First-principles data

1. SrGa₄Se₇ (Pc, No. 7), temperature: 900, bands: hse06, carriers: holes, doping: 19: phonons at Γ and the response to a field (r2SCAN+rVV10) static dielectric constant used in AMSET 11.4, ħω_po 17 meV
2. Sr₃In₂P₄ (Pnnm, No. 58), temperature: 600, carriers: holes, doping: 19: phonons at Γ and the response to a field (r2SCAN+rVV10) static dielectric constant used in AMSET 15.7, ħω_po 31 meV
3. CuAu-ordered InAlAs2 (P-4m2): phonons at Γ and the response to a field (r2SCAN+rVV10) static dielectric constant used in AMSET 12.2, ħω_po 33 meV
4. ordered CuAlTe₁.₅Se₀.₅ (C2, No. 5): phonons at Γ and the response to a field (r2SCAN+rVV10) static dielectric constant used in AMSET 9.9, ħω_po 37 meV